First-principles data

As1 Hf2 in P-62m, (10-10) slab, 12.5-Å-thick slab
functional: HSE
DOS within ~0.2 eV of EF: 0.460 states/eV per atom

C1 V3 in Cmcm, (1 1 0) slab, 8.4-Å-thick slab
functional: r²SCAN
DOS within ~0.2 eV of EF: 0.656 states/eV per atom

As2 Hf6 V1 in P-62m
functional: GGA-PBEsol
DOS within ~0.2 eV of EF: 0.672 states/eV per atom
GH: 62.78 GPa
Young's modulus E in the Hill approximation: 163.2 GPa
elastic stiffness c11: 214.3 GPa
elastic stiffness c12: 118.7 GPa
elastic stiffness c13: 98.84 GPa

Nb1 P1 Ru1 in Pnma, (0 0 1) slab, 3.6-Å-thick slab
functional: DFT-LDA
DOS within ~0.2 eV of EF: 1.056 states/eV per atom

L21 TaNi2Ga, (1 1 0) slab, 4.2-Å-thick slab
functional: r2SCAN+rVV10
DOS within ~0.2 eV of EF: 0.521 states/eV per atom

Mg4 Pt1 Si2 in R-3m
functional: HISS
DOS within ~0.2 eV of EF: 0.322 states/eV per atom

Ga1 Sb2 Ti5 in I4/mcm, (1 0 1) slab, 4.6-Å-thick slab
functional: r²SCAN
DOS within ~0.2 eV of EF: 1.299 states/eV per atom

Hf3 Mg1 N1 in Cmcm, (1 1 0) slab, 6.3-Å-thick slab
functional: GGA-PBEsol
DOS within ~0.2 eV of EF: 1.321 states/eV per atom